Simulation summary

[r2SCAN+D3(BJ)] 1T-HfSe₂, -1.6% uniaxial strain along [11-20]: mean atomic volume = 24.8 Å^3/atom
[HSE06] monoclinic Br1 Fr2 I3 Tl2 (Pm), +2% uniaxial strain along [001]: largest Tl–ligand distance in the first coordination shell = 3.675 Å